First-principles data

SiOC(CH3)(CHC(CH3)(O)) adsorbed on Mo(110) | rev-vdW-DF2 (remark: some starts fell apart, so it may be short-lived) | shortest bond from adsorbate C to surface Mo: 2.22 Å | shortest bond from adsorbate O to surface Mo: 2.17 Å | shortest bond from adsorbate Si to surface Mo: 2.49 Å | longest C-C bond length within the adsorbate: 1.51 Å | longest C-O bond length within the adsorbate: 1.45 Å | O-Si bond length within the adsorbate: 1.99 Å